{"formula": "KO", "sg": "C2/m", "xc": "GW (G0W0@r²SCAN)", "calculated band gap [eV]": 4.46}
{"formula": "NbNi5", "sg": "F-43m", "case": "pressurized to 6 GPa", "xc": "WC", "density of states within about 0.2 eV of the Fermi level [states/eV per atom]": 0.746}
{"formula": "ordered In0.75Al0.25As0.5Sb0.5", "sg": "P3m1", "xc": "r2SCAN", "volume [Å³ per atom]": 30.3}
{"formula": "Ge3H12GaN", "sg": "R3m", "xc": "rVV10", "volume [Å³ per atom]": 12.3}
{"formula": "Ag2CoSn", "sg": "P63/mmc", "xc": "PBEsol", "volume [Å³ per atom]": 16.8}
{"formula": "HfFeIrIn", "sg": "F-43m", "xc": "vdW-DF", "volume [Å³ per atom]": 16.9}
{"formula": "TiNbWRu", "sg": "Pmmm", "xc": "PBEsol", "bulk modulus [GPa]": 237}
{"formula": "HfW2VC4", "sg": "P4/mmm", "xc": "PET-MAD-S 1.6 (machine-learned potential)", "volume [Å³ per atom]": 10.5}
{"formula": "H2InCl5", "sg": "P1", "xc": "HSE06+D3(BJ)", "calculated smallest direct gap [eV]": 4.922}
{"formula": "ZrSe5", "sg": "Cmcm", "case": "-2.4% uniaxial strain along [001]", "xc": "r²SCAN+D3(BJ)", "remark": "without LO-TO splitting", "top optical phonon [cm⁻¹]": 308}
{"formula": "SrAg3Ga2", "sg": "P6/mmm", "case": "fixed SrPt3Ga2 cell", "xc": "HSE06", "calculated band gap [eV]": 0.00}
{"formula": "TiSi3C4", "sg": "Pmm2", "xc": "SevenNet-l3i5 (machine-learned potential)", "shear modulus (Hill average) [GPa]": 84.93, "Young's modulus (Hill average) [GPa]": 220.6, "Poisson's ratio (Hill average)": 0.298, "longitudinal speed of sound in a polycrystal [km/s]": 9.315, "transverse speed of sound in a polycrystal [km/s]": 4.993, "elastic Debye temperature [K]": 747.0}
{"formula": "CaZnGa3", "sg": "I-4m2", "xc": "PBEsol", "volume [Å³ per atom]": 18.7}
{"formula": "BaTiAs2O8", "sg": "P-3", "xc": "MACE-MPA-0+D3(BJ) (machine-learned potential)", "energy of formation [eV per atom]": -2.25}
{"formula": "TeSe3O8", "sg": "Ama2", "case": "uniaxially strained by -3% along [010], zero transverse strain", "xc": "SCAN+rVV10", "energy relative to the unstrained cell [meV/atom]": 2.594, "uniaxial stress, positive in tension [GPa]": -1.517}
{"formula": "ReIn", "sg": "P6/mmm", "xc": "SCAN+rVV10", "energy of formation [eV per atom]": 0.34}
{"formula": "MgIn5O8", "sg": "F-43m", "xc": "r²SCAN-L", "volume [Å³ per atom]": 13.7}
{"formula": "AlPbP", "sg": "P3m1", "xc": "r2SCAN", "volume [Å³ per atom]": 25.8}
{"formula": "HfSc3Ta4Ga4", "sg": "I4mm", "case": "[100] axis strained uniaxially by -1.5%", "xc": "LDA", "calculated band gap [eV]": 0.00}
{"formula": "Sc2YAlO6", "sg": "R-3", "xc": "PET-MAD-S 1.6+D3(BJ) (machine-learned potential)", "lowest optical phonon at the zone centre (negative if imaginary) [cm⁻¹]": 151.7, "mean lattice thermal conductivity at 300 K [W/(m K)]": 10.80, "lattice thermal conductivity across the c axis at 300 K [W/(m K)]": 11.34, "lattice thermal conductivity along the c axis at 300 K [W/(m K)]": 9.729, "mean lattice thermal conductivity at 300 K with a single isotope of each element [W/(m K)]": 10.81}
{"formula": "Al2CS", "sg": "I-42d", "xc": "PBEsol", "remark": "doubtful", "hole mass (harmonic mean over directions) [m_e]": 0.488}
{"formula": "VAu2", "sg": "Immm", "xc": "PET-OMat-S (machine-learned potential)", "remark": "not the ground state; doubtful: it relaxed to a cell whose proportions differ from the given one's by over 8%; without LO-TO splitting", "top optical phonon [cm⁻¹]": 189}
{"formula": "YLa", "sg": "P-3m1", "xc": "r²SCAN-L", "energy of formation [eV per atom]": 0.03}
{"formula": "SrLa2Ag", "sg": "P4mm", "xc": "PBEsol+D3(BJ)", "density of states within about 0.2 eV of the Fermi level [states/eV per atom]": 1.084}